Simulation summary

optB86b-vdW on r2SCAN geometries gives osmium diffusing by the vacancy mechanism in hafnium carbide (Fm$\bar{3}$m, no. 225) (on the Hf sublattice, in a pair with one Hf vacancy) (remark: not checked against measurements; a lower path may be missing; activation energies built on it missed their lab check) a migration barrier (in all three dimensions) of 5.19 eV and a top of the highest hop in which the guest moves (above the lowest guest-vacancy pair) of 5.12 eV.
HSE06 on r2SCAN geometries predicts that a Ga atom (bonded to 4 O at 1.81 to 1.87 Å) in non-crystalline In–Ga–Zn oxide with [In]:[Ga]:[Zn] = 10:1:1 (quenched structure 5, no defects) (remark: such values missed their lab check; a learned potential made the glass) has a quadrupole coupling C_Q of ⁷¹Ga of -9.1 MHz.
ωB97M-V/SMD//B3LYP-D4 gives the aqueous Si–O cleavage intermediate of Si(OSiH$_3$)(OH)$_2$-OSiH$_3$ (cluster model for SiO$_2$) with OH⁻ as the attacking species (no further explicit waters, etchant at 1 mol/L, associative path; at this point: adduct) a Si-O Wiberg bond order (bond to the leaving group) of 0.53, an intrinsic atomic orbital charge on the central Si of 1.85 e and an intrinsic atomic orbital charge on the leaving O of -1.05 e.
rev-vdW-DF2 gives an ordered monolayer of the sulfonic acid C4H10O3S (R-SO3H → RSO3* + H*, R = butyl, H* on a surface anion) on unpassivated (10$\bar{1}$0) face of wurtzite ZnO (surface density 3.98 molecules per nm², 2 in each cell) (remark: not checked against measurements) a reaction energy per molecule (from the uncoated surface and the gas, negative if favourable) of -2.75 eV and a reaction energy per area (from the uncoated surface and the gas, negative if favourable) of -10.9 eV/nm².
PBE0-D3(BJ)//ωB97X-D3(BJ) predicts that the product complex of the gas-phase protolysis PtF6 + (CH3)3CNH2 → Pt((CH3)3CNH)F5 + HF (triplet) (remark: not checked against measurements; strong spin-orbit coupling is left out) has an enthalpy at 298 K relative to the separated reactants of -287.7 kJ/mol.
HSE06-D3(BJ)//r2SCAN+rVV10 gives the reaction Y* + F* + HBr(g) → YBr* + HF(g) at a top Y atom (originally bonded to 8 F) on YF$_3$(010) (1.66 nm² slab cell) (remark: not checked against measurements) a reaction energy of the ligand's uptake of -0.09 eV.
HISS gives interstitial O near the interface of amorphous HfO2 on amorphous Al2O3 (4.9 Å into the amorphous Al2O3 from interface 1, bonded to 2 Al + 1 O at charge 0, bonded to 3 Al at charge -2) (remark: one site in one model; shallow levels aren't counted; the defect moves or rebonds away from this site; its depth differs with its charge) a stable charge with the Fermi level at the VBM of amorphous HfO2 of 0.00 e and a stable charge with the Fermi level at the CBM of amorphous HfO2 of -2 e.
r2SCAN meta-GGA predicts that W replacing Mo at the (114)[1$\bar{1}$0] STGB in C11b MoSi$_2$ (ground-state solute position, one solute per 0.81 nm² of boundary) has a shortest W-Si distance from the solute of 2.53 Å, a shortest W-Mo distance from the solute of 3.11 Å, a Bader charge of the W solute of 0.20 e, a Hirshfeld magnetic moment of the W solute of 0.00 μB and a Voronoi volume of the W solute of 14.3 Å³.